Calculated properties

With r²SCAN+rVV10+SOC, we obtain for a neutral vacancy on the In sublattice (VIn) (site 4 of 5) in In5GaP3As3 in No. 8 (vs. pure elements, 36 atoms/cell) (remark: doubtful: it includes the strain energy of another functional's geometry) a defect formation enthalpy ΔHf of 4.51 eV. Calculations on a neutral P vacancy (5-fold site) in Sc3Rh7P4 in C2/m (28-atom cell, from the pure elements) with r²SCAN yield a defect formation enthalpy ΔHf of 3.47 eV.